Computed values

HSE predicts that a neutral Ti vacancy in ScTi2PtN (I4/mcm) (30-atom cell, from the pure elements) (remark: doubtful: it includes the strain energy of another functional's geometry) has a defect formation energy of 3.90 eV.
MACE-MPA-0 (machine-learned potential) predicts that neutral v_Sn (next to 2 C) in Sn₂Ge₅C (Pm, monoclinic) (32-atom cell, from the pure elements) has a defect formation energy of 1.56 eV.